Simulation summary

formula	symmetry	method	intraband plasma frequency [eV]	root-mean-square Fermi velocity [×10⁵ m/s]	product of resistivity and mean free path [×10⁻¹⁶ Ω m²]	ħω_p,min [eV]	maximum plasma frequency [eV]	product of bulk resistivity and mean free path (ρ0λ) along the optimal axis [×10⁻¹⁶ Ω m²]
Pt3CrO8	P63mc	r²SCAN	0.38	0.81	321	0.24	0.43	268